formula	space group	theory	remark	energy of mixing from RbAgSeTe2 and NaAgSeTe2 in the C2/c structure [meV/atom]
ordered Rb₀.₅Na₀.₅AgSeTe₂	C2	DFT (r2SCAN)	doubtful: the cell and its end members may not have kept one structure	8.777